First-principles data

PBEsol gives Co2NiSi3 (space group No. 164) a DOS within ~0.2 eV of EF of 0.457 states/eV per atom.

HSE12 predicts that CuIrS2(1 1 0) (space group No. 11) (12.2 Å film) has an E_vac − E_VBM of 6.11 eV.

r²SCAN+SOC predicts that Ti4RhBi2 (space group No. 15) (remark: doubtful: the average over energy may be far from the value at the Fermi level itself, and can even change the other way) has a DOS within ~0.4 eV of EF of 0.922 states/eV per atom.

rev-vdW-DF2 gives ZrAgAl(11-20) (space group No. 194) (9.1 Å film) a work function φ of 4.57 eV.

PBEsol predicts that a neutral N vacancy (site 1 of 4) in Ti4NbCN4 (space group R3m) (40-atom cell, from the pure elements) (remark: doubtful) has a formation enthalpy of 2.89 eV.

SCAN+rVV10 predicts that Hf3Se4(0 0 1) (space group No. 12) (11.8 Å film) (remark: doubtful: it includes the strain energy of another functional's geometry) has a specific surface energy of 1.41 J m-2.

MACE-MPA-0 (machine-learned potential) gives Ge substituting for Si in FeAl3Si2 (space group Pbcn) (1 in 8) an energy of substitution of 0.18 eV.

PBEsol+U predicts that La4Hf2TiO12 (space group No. 148) has a computed E_gap of 3.38 eV.

SOGGA11 gives Hf5TiN6 (space group No. 155) a DOS within ~0.4 eV of EF of 0.275 states/eV per atom.

r2SCAN predicts that MgSnP2O8 (space group No. 12) has a cell length a of 7.917 Å, a unit-cell edge length b of 5.265 Å and a c-axis length of 6.558 Å.

r²SCAN+rVV10 gives ordered SrTe2.5Se0.5 (space group No. 35) a ΔHf of -0.95 eV/atom.

PBEsol+DMFT predicts that Mn3Al8CdSi (space group Cm) (far pair) has a largest lasting magnetic moment of any d shell in the paramagnetic regime of 1.281 μB and an instantaneous d-shell moment (maximum over sites) of 2.285 μB.

OFR2 gives the (110) surface of Y5Ru4Ni (space group P4/mmm) (4.8 Å film) (remark: doubtful) a DOS within ~0.2 eV of EF of 0.692 states/eV per atom.

HISS predicts that Pt4Zn3Ga (space group No. 139) has a DOS within ~0.2 eV of EF of 0.161 states/eV per atom.

r2SCAN predicts that Sb_Cu (q = 0) in Sc4CuC2Sb (space group No. 187) (32-atom cell) has a mean outward displacement of first-shell atoms from the defect site of 0.101 Å and a largest host-atom relaxation distance of 0.484 Å.

PBEsol gives Au_Ag in AgCuZnGeTe4 (space group No. 82) (1 in 4) a DOS within ~0.4 eV of EF of 0.204 states/eV per atom.